DFT results

4H-SiC (P63mc) at a substitutional B doping level of 7.6×10²⁰/cm³ (1.56% of Si lattice sites) (uncharged dopants in a regular array, each on a hexagonal site next to 4 carbon atoms, r2SCAN lattice as before doping, 3m symmetry at the dopant, SOC ignored) was studied in HSE06 on r2SCAN geometries (remark: not checked against measurements; another form is close in energy, and other methods may prefer it), where its Fermi level below the valence band edge (undoped host with as many holes in jellium) equals 0.149 eV.
Within LAK on r2SCAN geometries, Si-substituted GaAs (F-43m, 3.7% Si occupancy on the As site, 8.1×10²⁰ cm⁻³) (periodic dopants in the neutral charge state, lattice vectors of the r2SCAN-relaxed undoped host, spin-orbit effects omitted) (remark: not checked against measurements) is found to have a Fermi level below the valence band edge (undoped host with as many holes in rigid bands) of 0.247 eV and a density of states at the Fermi level (undoped host with as many holes in rigid bands) of 5.2e+21 per eV per cm³.
C-substituted InP (F-43m, 3.7% C occupancy on the P site, 7.3×10²⁰ cm⁻³) (regular array of uncharged dopant atoms, r2SCAN+rVV10-optimized cell of the undoped host, spin-orbit effects omitted) was studied in LAK on r2SCAN geometries (remark: not checked against measurements), where its Fermi level below the valence band edge (undoped host with as many holes in rigid bands) equals 0.185 eV and its density of states at the Fermi level (undoped host with as many holes in rigid bands) equals 6e+21 per eV per cm³.
Within r²SCAN, C-substituted GaAs (F-43m, 1.56% C occupancy on the As site, 3.4×10²⁰ cm⁻³) (periodic dopants in the neutral charge state, lattice vectors of the r2SCAN-relaxed undoped host, spin-orbit effects omitted) (remark: not checked against measurements) is found to have a Fermi level below the valence band edge of 0.138 eV and a Fermi level below the conduction band edge of 0.983 eV.
Within r²SCAN, the 3C polytype of SiC (F-43m) in which gallium substitutes for 0.926% of the silicon atoms (4.5×10²⁰ dopants per cm³) (periodic dopants in the neutral charge state, lattice vectors of the r2SCAN-relaxed undoped host, spin-orbit effects omitted) (remark: not checked against measurements) is found to have a Fermi level below the valence band edge (undoped host with as many holes in jellium) of 0.066 eV.
Si (Fd-3m) substitutionally doped with 1.5×10²¹ cm⁻³ Al (3.12 at.%) (periodic dopants in the neutral charge state, lattice vectors of the r2SCAN-relaxed undoped host, spin-orbit effects omitted) was studied in LAK on r2SCAN geometries (remark: not checked against measurements), where its Fermi level below the valence band edge (undoped host with as many holes in jellium) equals 0.390 eV.
Within TASK on r2SCAN geometries, Fd-3m Si_(1−x)Ga_x with x = 0.781% (3.9×10²⁰ substitutional Ga atoms per cm³) (periodic dopants in the neutral charge state, lattice vectors of the r2SCAN-relaxed undoped host, spin-orbit effects omitted) (remark: not checked against measurements) is found to have a Fermi level below the valence band edge of 0.183 eV and a Fermi level below the conduction band edge of 1.149 eV.
Within HSE06 on r2SCAN+rVV10 geometries, 2H-WS2:Ta (P63/mmc, [Ta] = 5.7×10²⁰ cm⁻³, 3.12% of W sites) (non-SOC calculation, bulk layered phase, ordered array of charge-neutral dopants, undoped lattice constants from r2SCAN+rVV10) (remark: not checked against measurements) is found to have a Fermi level below the valence band edge (undoped host with as many holes in rigid bands) of 0.382 eV and a density of states at the Fermi level (undoped host with as many holes in rigid bands) of 2.5e+21 per eV per cm³.